* Ir (space group Fm-3m), free-standing 2.31 nm thick (100) film, 12 atomic layers, 300 K, current along [001]: RPBE on rescaled r²SCAN geometries (remark: not checked against measurements) G_ball/W 50.1 G₀/nm, ballistic conductance normalised to cross-sectional area 1.66 ×10¹⁵ S/m², conductance per unit cross section relative to bulk in the ballistic limit 0.828, conductivity normalised by its bulk value at the same constant τ 0.664